First-principles data

| formula | symmetry | case | theory | remark | result |
|---|---|---|---|---|---|
| Co<sub>2</sub>PtTi | P4<sub>2</sub>/mmc, tetragonal | - | GGA-PBEsol | - | density of states within about 0.4 eV of the Fermi level 0.965 states/eV per atom; spin polarisation near the Fermi level -37.93 %; largest spin moment on one atom 0.950 μB |
| LiLuF4 | I41/a | (101) surface, 9.2 Å film | r²SCAN+SOC | doubtful: the cell's symmetry or starting geometry may have kept it from a lower structure | surface energy 1.2 J/m2 |
| CdZnTe2 | R3m | Cu substituting for Zn, 1 in 7 | OFR2 | doubtful: it includes the strain energy of another functional's geometry | substitution energy 1.2 eV |
| Fe<sub>4</sub>MnSc | F-43m, cubic | Al-for-Fe substitution (AlFe), 1 of 16 replaced | BEEF-vdW | doubtful: it includes the strain energy of another functional's geometry | substitution energy -0.7 eV |